DFT results

Task: estimate the TM result for cubic GaNiW4S8 in F-43m (remark: doubtful: it includes the strain energy of another functional's geometry).
Answer: enthalpy of formation -0.62 eV per atom

Task: estimate the PBEsol result for tetragonal InNi6Mn in P4/mmm.
Answer: electronic density of states near the Fermi level (within about 0.2 eV) 1.014 states/eV per atom, spin polarisation near the Fermi level -22.28 %, largest local spin magnetic moment μ_spin 3.061 Bohr magnetons, magnetocrystalline anisotropy energy (positive for an easy axis) -0.023 meV atom⁻¹, magnetocrystalline anisotropy energy per unit volume (positive values favor an easy axis) -0.315 MJ/m³ and orbital moment of the most magnetic element 0.016 Bohr magnetons

Task: estimate the PBEsol result for Hf2PdN in Cmcm (remark: without LO-TO splitting).
Answer: top zone-centre optical mode 545 cm-1

Q: What does rev-vdW-DF2 give for orthorhombic CIAs in Pmmn?
A: The hole conductivity effective mass (directional harmonic mean) is 1.288 m_e.

Task: estimate the r2SCAN result for orthorhombic Ru3NbTa in Cmcm.
Answer: electronic density of states near the Fermi level (within about 0.4 eV) 0.631 states/eV per atom

Q: What does PBEsol give for L10 PtCo in P4/mmm (ferromagnetic alignment)?
A: The theoretical bandgap is 0.00 eV.
In experiments on PtCo (phase not stated), the band gap is 0 eV (metallic, no gap).

Task: estimate the rev-vdW-DF2 result for VSnSe3Te in Pm (on the lattice of VPtSe3Te).
Answer: magnetic moment 0.18 μ_B/atom

Task: estimate the WC result for tetragonal Hf2Ge in I4/mcm (+3% uniaxial strain parallel to [110]) (remark: doubtful).
Answer: strain energy 10.69 meV atom⁻¹